First-principles data

SCAN run on ordered CsKTe0.5Se0.5 in Imma (remark: doubtful: it includes the strain energy of another functional's geometry) finished: E_mix (ref. CsKSe and CsKTe, both P4/nmm) = 9.081 meV/atom
HSE06 run on ordered CsKTe0.75Se0.25 in I4mm finished: E_mix (ref. CsKSe and CsKTe, both P4/nmm) = 5.494 meV/atom